Computed values

Within r²SCAN, ordered B-for-Ga substitution (1 per 8 Ga sites) in AsGa (space group F4̄3m) (neutral Ga₇BAs₈ supercell, space group F4̄3m, (111)[112̄] shear, all other stress components relaxed) is found to have a volumetric strain at a shear strain of 1.4% of 0.0 %, a volumetric strain at a shear strain of 3.5% of 0.0 %, a volumetric strain at a shear strain of 7% of -0.1 %, a volumetric strain at a shear strain of 10.5% of -0.2 %, a volumetric strain at a shear strain of 14% of -0.3 % and a volumetric strain at a shear strain of 17.5% of -0.5 %.